First-principles data

DFT-LDA run on HfNb₂Mo (P4/mmm), (110) facet, 6.8 Å film (remark: doubtful: it includes the strain energy of another functional's geometry) finished: surface energy γ = 2.4 J m⁻²
GGA-PBEsol run on Lu₅Ir₂ (C2/c), (001) facet, 10.4 Å film finished: surface energy γ = 1.4 J m⁻²
SG4 run on CoPdAs₆ (C2/m), (100) facet, 8.4 Å film (remark: doubtful: it includes the strain energy of another functional's geometry) finished: surface energy γ = 0.9 J m⁻²
r²SCAN run on ScZrIn (I4mm), (100) facet, 8.2 Å film finished: surface energy γ = 1.6 J m⁻²
PET-OMAD-S (machine-learned potential) run on Ag₄TeO₅ (I4/m), (001) facet, 3.9 Å film finished: surface energy γ = 0.6 J m⁻²
EAM (force field) run on NiAg₈ (I4/mmm), (110) facet, 18.0 Å film finished: surface energy γ = 0.9 J m⁻²
GGA-PBEsol run on LiCrGe2O6 (C2/c), (001) surface, 5.1 Å film finished: surface energy γ = 1.3 J m⁻²
GGA-PBEsol run on YbGa₂Al₂ (I4/mmm), (100) facet, 8.3 Å film finished: surface energy γ = 1.1 J m⁻²
PET-OMat-S (machine-learned potential) run on UReB₄ (Cmmm), (010) facet, 9.3 Å film finished: surface energy γ = 2.5 J m⁻²
r²SCAN run on OsSbTe (P2₁/c), (110) facet, 8.9 Å film finished: surface energy γ = 1.5 J m⁻²
GGA-PBEsol run on CdZnS2 (P-4m2), (100) surface, 9.8 Å film finished: surface energy γ = 0.5 J m⁻²
HSE12s run on Cr₃N (P6₃22), (112̄0) facet, 11.5 Å film (remark: doubtful: it includes the strain energy of another functional's geometry) finished: surface energy γ = 2.4 J m⁻²
GGA-PBEsol run on BaAg₂GeS₄ (I222), (001) facet, 4.0 Å film finished: surface energy γ = 0.4 J m⁻²
PET-MAD-S 1.6 (machine-learned potential) run on NbMoSi (Pnma), (001) facet, 12.0 Å film finished: surface energy γ = 2.7 J m⁻²
GGA-PBEsol run on Sc₂IrAl (P4/mmm), (110) facet, 7.0 Å film finished: surface energy γ = 1.6 J m⁻²
r²SCAN run on ScZrRuIr (F4̄3m), (110) facet, 4.5 Å film finished: surface energy γ = 2.0 J m⁻²